Calculated properties

When the scandium–gold neutral-atom pair in isolation (most stable electronic state found, E = 0 for the dissociated atoms) is calculated with scalar-relativistic CCSD(T) (remark: not checked against measurements), the interaction energy at a separation of 1 Å is 156.8 eV, the interaction energy at a separation of 1.1 Å is 99.32 eV, the interaction energy at a separation of 1.2 Å is 63.46 eV, the interaction energy at a separation of 1.3 Å is 40.74 eV, the interaction energy at a separation of 1.4 Å is 26.17 eV and the interaction energy at a separation of 1.5 Å is 16.56 eV.